TaWMo6 [Pm], +0.5% biaxial strain in the (001) plane by DFT (PBEsol) → density of states within about 0.2 eV of the Fermi energy 0.550 states/eV per atom, total energy per atom referenced to zero strain 0.905 meV per atom, ⟨σ∥⟩ (tension positive) 2.161 GPa
tetragonal Cr3 Lu1 O8 Sr2 [P4/mmm] by PBE+U → largest on-site spin moment 2.840 μB